Computed values

crystal  functional  remark  adatom–Cu bond length (shortest) at the lowest-barrier diffusion transition state [Å]  h_TS of the easiest hop (zero at the clean surface's outermost atom) [Å]  Bader partial charge at the lowest-barrier hop's transition state [e]  adatom local spin magnetic moment, magnitude, by Hirshfeld analysis at the saddle of the minimum-barrier hop [Bohr magnetons]
a single Cu adatom on Cu(111) with Sn in a quarter of its top layer  r²SCAN+rVV10  the added element's arrangement is assumed  2.22  1.28  0.08  0.00